rev-vdW-DF2 gives NH₂ adlayer on the Al-terminated θ-CuAl₂(001) surface (slab area 1.46 × 10⁻¹⁴ cm² per cell) (remark: not checked against measurements) a mean formation energy per adsorbate (0.7 per nm², against NH3(g) and H2(g)) of -1.25 eV, a mean formation energy per adsorbate (2.7 per nm², against NH3(g) and H2(g)) of -1.15 eV and a mean formation energy per adsorbate (5.5 per nm², against NH3(g) and H2(g)) of -1.04 eV.